Formula & Symmetry & System & Functional & Remark & CBM effective mass [mₑ] \\
\hline
CdF$_{6}$Ni & R$\bar{3}$ & +2% uniaxial strain along [0001] & r²SCAN & doubtful & 3.78 \\
lead(II) metavanadate (PbV$_{2}$O$_{6}$) & P$\bar{3}$1m & - & r²SCAN & doubtful & 2.05 \\